Simulation summary

1. amorphous SiO₂ surface with an OH density of 4.1 nm⁻², reaction [C2H3O2]* + HfCp(NMe2)3 → NMe2* + [C2H3O2]Hf(C5H5)(NMe2)2 (HfCp(NMe2)3 = (cyclopentadienyl)tris(dimethylamido)hafnium) at a full inhibitor layer of acetic acid (bound by AcOH + OH* → C2H3O2* + H2O; 3.4 per nm²), 1.45 nm² surface unit cell, gas-phase pressure of 10 Pa: transition-state theory on rev-vdW-DF2//r²SCAN+rVV10 (remark: not checked against measurements; an unconfirmed saddle; one patch of a glass that a learned potential made; the slab has a lower form; with estimated vibrations) log10 of the rate constant of the reaction from the adsorbed state in s⁻¹ (250 °C) -0.9